Computed values

TiCr2Mn (space group F-43m, no. 216) by HISS → electronic DOS in a window of about ±0.4 eV centered on the Fermi energy 0.671 states/eV per atom
Pd8AuSn2 (space group P-1), Ga substituting for Sn, 1 in 6 by PBEsol → electronic DOS in a window of about ±0.4 eV centered on the Fermi energy 0.520 states/eV per atom
SrCuBi (space group P4/nmm, no. 129), Ba substitutional on Sr (Ba_Sr), 25% Ba by OFR2 → electronic DOS in a window of about ±0.4 eV centered on the Fermi energy 0.122 states/eV per atom
La3Al2O7 (space group I4/mmm), K substituting for La (9-fold site), 1 in 12 by HSE06 → electronic DOS in a window of about ±0.4 eV centered on the Fermi energy 0.044 states/eV per atom
Ba2Pd3AgSb4 (space group P-4m2, no. 115), neutral Ag self-interstitial (Ag_i), 30-atom cell by PBEsol → electronic DOS in a window of about ±0.4 eV centered on the Fermi energy 0.404 states/eV per atom
Mn2CuCoSe4 (space group P-42m) by r2SCAN → electronic DOS in a window of about ±0.4 eV centered on the Fermi energy 0.409 states/eV per atom, spin polarization near the Fermi level 77.82 %, largest local magnetic moment (spin contribution) 3.842 Bohr magnetons
CoSe2 (cobalt diselenide) (space group Fd-3m, no. 227) by v2-sregTM → electronic DOS in a window of about ±0.4 eV centered on the Fermi energy 0.621 states/eV per atom
Ca2Pd3AuSi4 (space group P-4m2, no. 115), neutral Pd vacancy (V_Pd) (site 3 of 3), 40-atom cell by LDA → electronic DOS in a window of about ±0.4 eV centered on the Fermi energy 0.480 states/eV per atom
ScAu8Ag2 (space group C2/m, no. 12) by PBEsol → electronic DOS in a window of about ±0.4 eV centered on the Fermi energy 0.285 states/eV per atom, Hill shear modulus 41.85 GPa, E_Hill 115.1 GPa, isotropic Poisson ratio (VRH) 0.376, longitudinal sound speed in the polycrystalline material 3.596 km/s, transverse acoustic velocity vT in polycrystalline form 1.605 km/s
NiCo2O4 (nickel cobalt oxide) (space group I41/amd, no. 141) by PBEsol → electronic DOS in a window of about ±0.4 eV centered on the Fermi energy 0.619 states/eV per atom, spin polarization near the Fermi level -55.27 %, largest local magnetic moment (spin contribution) 1.211 Bohr magnetons
Cu4Sn3Bi (space group Pmm2, no. 25) by HSEsol → electronic DOS in a window of about ±0.4 eV centered on the Fermi energy 0.306 states/eV per atom
MgTa2Pd9 (space group P4/mmm, no. 123) by BEEF-vdW → electronic DOS in a window of about ±0.4 eV centered on the Fermi energy 0.562 states/eV per atom